Si(110) slab with one H adsorbed on each Si atom of the top layer, reaction Si-H* + SiH4 → Si-SiH3* + H2, A = 1.25 nm² per cell | ωB97M-V//r2SCAN+rVV10 (remark: r2SCAN+rVV10 missed its lab check on barriers; a lower path may exist) | activation energy from the adsorbed state 2.94 eV | apparent activation energy relative to the separated reactants 2.75 eV
SiOCH model surface of methylated a-SiO₂ (2.8 Si-CH₃/nm², 1.4 OH/nm²), reaction O-H* + Ru(PhEt)(Et-chd) → O-Ru(Et-chd)(PhEt·H)* (Ru(PhEt)(Et-chd) = (1-ethyl-1,4-cyclohexadiene)(ethylbenzene)ruthenium), A = 1.45 nm² per cell | optB88-vdW//r2SCAN+rVV10 (remark: r2SCAN+rVV10 missed its lab check on barriers; a lower path may exist; one patch of a glass that a learned potential made; the slab may have a lower form) | activation energy from the adsorbed state 1.33 eV | apparent activation energy relative to the separated reactants 0.19 eV